Calculated properties

r2SCAN molecular dynamics gives the recoil ejection of Cl from the surface of Cl-modified MgO(100) (O → 2 Cl, 0.7 per nm²), initially bare (PKA: outermost Cl with 2 Cl–Mg bonds to the surface, E_PKA = 5.393 eV, direction: outward normal, cell: 1.41 nm², temperature: 0 K, one trajectory) a normal component of the Cl kinetic energy after 9.72 fs of 4.98 eV, a normal component of the Cl kinetic energy after 20.41 fs of 4.30 eV, a normal component of the Cl kinetic energy after 29.93 fs of 3.84 eV and a normal component of the Cl kinetic energy after 42.03 fs of 3.44 eV.